DFT results

compound, system, functional, remark, orientationally averaged ε_∞
monoclinic P21/c HfO2 co-doped with Y (3.12%) and P (3.12%) on the cation sublattice, "unstressed, disorder represented by a single Hf30YPO64 quasirandom cell", r²SCAN+rVV10, not checked against measurements, 4.45
polar orthorhombic (Pca21) Hf0.5Zr0.5O2 with Ho on 12.5% of the cation sites and compensating vacancies on 3.12% of the O sites, "stress-free, one quasi-random Hf14Zr14Ho4O62 cell", r²SCAN+rVV10, not checked against measurements, 4.75
Al/V co-doped tetragonal Hf0.5Zr0.5O2 (P42/nmc) with 9.38% Al and 9.38% V on the cation sites, "unstressed, disorder represented by a single Hf13Zr13Al3V3O64 quasirandom cell", r2SCAN, "not checked against measurements; the tetragonal cell is distorted, and is tetragonal only on average", 4.92
tetragonal (P42/nmc) Hf0.75Zr0.25O2:Ba with Ba at a cation-site fraction of 6.25% and compensating V_O at an O-site fraction of 3.12%, "unstressed, disorder represented by a single Hf23Zr7Ba2O62 quasirandom cell", r²SCAN+rVV10, "not checked against measurements; the tetragonal cell is distorted, and is tetragonal only on average", 4.74
tetragonal (P42/nmc) Hf0.5Zr0.5O2 with S on 1.56% of the anion sites, "unstressed, disorder represented by a single Hf16Zr16O63S quasirandom cell", r²SCAN+rVV10, not checked against measurements, 4.97
Ba/W co-doped tetragonal HfO2 (P42/nmc) with 3.12% Ba and 3.12% W on the cation sites, "unstressed, disorder represented by a single Hf30BaWO64 quasirandom cell", PBEsol, "not checked against measurements; the tetragonal cell is distorted, and is tetragonal only on average", 5.20